First-principles data

compound	symmetry	case	method	result
Hg2ZrOF6	No. 227	-	HSE	calculated minimum vertical gap between the valence and conduction bands 3.16 eV
B4H4S6	No. 2	species: H2O	r2SCAN+D4	energy liberated on incorporation of H2O 1.42 eV per molecule; relative mass taken up as H2O in the first step 22.6 %